Computed values

The (010) surface plane of orthorhombic Zn3CrN4 (Pmn2_1) (non-spin-polarized) was studied in r²SCAN, where its surface energy σ equals 1.0 J/m².
Within GGA-PBEsol, the (01-18) surface plane of rhombohedral TiNb2C2 (R-3m) is found to have a surface energy σ of 2.5 J/m².
Within r2SCAN+rVV10, tetragonal Sr4Sn3O10 (I4/mmm) is found to have a bulk modulus B of 151 GPa.
Within r²SCAN, orthorhombic Zr2CoNi (Amm2) is found to have a volume of 16 Å³/atom.
PdCu5Ga2 (Pbam) was studied in r²SCAN, where its magnetic moment per atom equals 0.0 μB/atom.
triclinic BaY2(SeO3)4 (P-1) was studied in r2SCANh, where its ΔHf equals -2.0 eV/atom.
Within r²SCAN, the (01-12) surface plane of rhombohedral ZnHfO3 (R-3c) is found to have a surface energy σ of 1.3 J/m².
Within r2SCAN, from the Fermi surface, monoclinic Mg2Ni2Ga (C2/c) is found to have an average plasma frequency of 3.93 eV.
monoclinic Sr3MoN4 (C2/c) was studied in DD-r2SCANH with spin-orbit coupling, where its calculated E_gap equals 3.6 eV.
rhombohedral ZnInSbTe (R3m) was studied in HSE06+D3, where its calculated E_gap equals 1.2 eV.
hexagonal YZnSn (P6_3/mmc) was studied in r²SCAN, where its density equals 6.53 g/cm3, its ΔE vs. competing phases equals -63 meV/atom, its crystal binding energy relative to isolated atoms equals 3.64 eV/atom and its DOS at the Fermi level equals 0.15 per eV per atom.
Within r2SCAN, intrinsic part, bands filled at 300 K, tetragonal Sc5Zn2Sb (I4/mcm) is found to have a SHC for spin along the spin-current direction (r2SCAN) of 4 ħ/e S/cm and a spin Hall conductivity (r2SCAN) of -16 ħ/e S/cm.
In2Te (P-3m1) was studied in HSE, where its calculated E_gap equals 0.0 eV.
Within r2SCAN+U, monoclinic MnVSbO6 (P2_1/c) (temperature: 300) (remark: without scattering by spins) is found to have a lattice thermal conductivity along the most conductive direction at 300 K (BTE, r2SCAN+U) of 7.05 W/m-K, an average lattice thermal conductivity of the isotopically pure crystal at 300 K (BTE, r2SCAN+U) of 5.70 W/m-K, a r2SCAN+U phonon thermal conductivity in the a direction at 300 K from Boltzmann transport theory of 5.46 W/m-K, a lattice contribution to the thermal conductivity along b at 300 K (Peierls–Boltzmann equation, r2SCAN with a Hubbard U correction) of 7.05 W/m-K and a κph ∥ c (300 K, BTE, r2SCAN with Hubbard U) of 4.40 W/m-K.
The (111) surface plane of cubic double perovskite Ba2ZnWO6 was studied in r²SCAN, where its surface energy σ equals 1.0 J/m².
In experiments on Bi2O3 (P21/c), the band gap is 2.8 eV (α, monoclinic). Within HSE, α-Bi2O3 is found to have a calculated E_gap of 3.6 eV.
monoclinic Ga2Si2O7 (P2_1/c) was studied in r²SCAN, where its lattice contribution to the thermal conductivity at 300 K, maximized over direction (Boltzmann equation, r2SCAN functional) equals 11.45 W/m-K.
tetragonal HfSiO4 (I4_1/amd) was studied in r²SCAN, where its lattice contribution to the thermal conductivity at 300 K, maximized over direction (Boltzmann equation, r2SCAN functional) equals 22.25 W/m-K and its lattice thermal conductivity enhancement on isotopic purification at 300 K (r2SCAN) equals 0.68 %.
3R-MoTe2 (temperature: 900, bands: hse06, carriers: holes, doping: 19) was studied in r2SCAN's bands fitted to HSE06's (with spin-orbit coupling), where its HSE06 band gap of the underlying bands, including spin–orbit coupling equals 1.18 eV.
Within r2SCAN+rVV10, rhombohedral Rb4MgF6 (R-3c) is found to have a ΔHf of -3.2 eV/atom.
hexagonal Ti4SiN3 (P6_3/mmc) was studied in r2SCAN, with independent particles, where its k_film(365 nm) equals 1.81 and its optical constant n of the film at a wavelength of 365 nm equals 1.82.
Within r²SCAN, cubic LiRu2Si (Fm-3m) is found to have a magnetic moment per atom of 0.0 μB/atom.
Within r²SCAN, rhombohedral TaVC2 (R-3m) is found to have a shear modulus μ of 223 GPa and an E-modulus of 533 GPa.
orthorhombic Sc3Se4 (Cmmm) was studied in r²SCAN, where its magnetic moment per atom equals 0.0 μB/atom.